Calculated properties

Q: What does kinetic Monte Carlo on r2SCAN (VASP) give for the O adlayer formed by exposing a monolayer of Mo on W(110) to 13.6 langmuir of O2 at 350 K?
A: The oxygen coverage is 0.30 ML.

Q: What does DFT-HSE06 give for the S hop along Si2+–O–Si4+ (Si(110)/SiO2 interface, model A, crossing 27, θ(Si–O–Si) = 149°)?
A: The migration barrier is 1.42 eV.

Q: What does r2SCAN (VASP, unrelaxed, cutoff ev: 450, datasets: semicore, k points: 6) give for Ga_Si at the a-Ti0.33Si0.67/Si contact (plane 2, site 2, 4 Si neighbours, sample 4)?
A: The segregation energy from the bulk is -0.43 eV and the shift of the electron barrier is 0.480 eV.

Q: What does BEEF-vdW (Quantum ESPRESSO, free layers: 2, k points: 12, layers: 4) give for oxygen on a monolayer of Ni on Cu on Ni(111) at +2% strain?
A: The O adsorption energy at 1/4 ML is -2.46 eV.

Q: What does r2SCAN (our DFT code, on VASP's structure, force limit: 0.01) give for wide model 1 of the a-Ti0.50Si0.50/Si interface with Se_Si in plane 5 (site 8, 4 Si in the first shell)?
A: The segregation energy from the bulk is -0.22 eV and the shift of the electron barrier is -0.304 eV.

Task: estimate the DFT-r2SCAN result for the Mo Σ13(510) grain boundary.
Answer: boundary energy 1.95 J/m², excess volume 0.236 Å and specific resistance 0.576 fΩ m²

Task: estimate the r2SCAN (VASP, relaxed, k points: 4) result for As substituting for Ge in plane 1 (site 2, 2 Ge and 2 Si neighbors) at the a-Ti0.50(Si,Ge)0.50/Si0.5Ge0.5 interface, sample 7.
Answer: segregation energy from the bulk -0.61 eV, shift of the electron barrier -0.390 eV and volume added by the dopant -0.349 Å³

Task: estimate the CCSD(T) at the basis limit result for BCl insertion into H3Si-SiH2F.
Answer: insertion barrier 9.72 kJ/mol and reaction energy -217.82 kJ/mol

Task: estimate the r2SCAN (VASP, cutoff ev: 450, mesh ang: 32) result for the O-doped Co Σ27(115) grain boundary (interstitial site 1).
Answer: segregation energy per defect -1.03 eV and boundary energy 0.16 J/m²

Task: estimate the r2SCAN (our DFT code, on a learned potential's structure, mesh ang: 32) result for a Σ19(331) grain boundary in Cu with S for its roomy atom, in a 2-fold cell.
Answer: segregation energy per defect -0.74 eV and boundary energy 0.51 J/m²

Task: estimate the r2SCAN (VASP, unrelaxed, k points: 4, spin orbit: False) result for Sn_Si at the a-Ti0.50Si0.50/Si contact (plane 3, site 1, 4 Si neighbours, sample 11).
Answer: segregation energy from the bulk 0.12 eV and shift of the electron barrier -0.024 eV

Task: estimate the the mean of r2SCAN and BEEF-vdW result for atomic oxygen on the Al monolayer supported on Rh(111) at a strain of +0.7%.
Answer: O adsorption energy at 1/4 ML -4.73 eV, O adsorption energy from 1/4 to 1/2 ML -4.63 eV, O adsorption energy from 1/2 to 1 ML -4.82 eV, change in work function at 1/4 ML 0.27 eV, upright O vibration at 1/4 ML 479 cm⁻¹ and energy of swapping the top two layers under oxygen 0.97 eV/atom

Task: estimate the the mean of r2SCAN and BEEF-vdW result for atomic oxygen on the Pt monolayer supported on Pd(111) at a strain of +3.2%.
Answer: O adsorption energy at 1/4 ML -1.43 eV and energy of swapping the top two layers under oxygen -0.086 eV/atom

Task: estimate the r2SCAN (our DFT code, unrelaxed, k points: 4) result for P_Si at the a-Ti0.33Si0.67/Si contact (plane 1, site 1, 4 Si neighbours, sample 3).
Answer: segregation energy from the bulk -0.51 eV and shift of the electron barrier -0.367 eV

Task: estimate the DFT-r2SCAN result for the boron impurity replacing silicon at film site 1, surrounded by 4 Si atoms, in sample 3 of an amorphous Ti0.33Si0.67 contact to silicon.
Answer: volume added by the dopant -11.9 Å³, energy left once the dopant is taken out 0.0011 eV and volume change left once the dopant is taken out, in size 0.089 Å³

Q: What does r2SCAN (our DFT code, on a learned potential's structure) give for Ru (10-15) GB with O_i (site 1) + C_Ru (loose site) + S_Ru (tight site)?
A: The specific resistance is 0.934 fΩ m².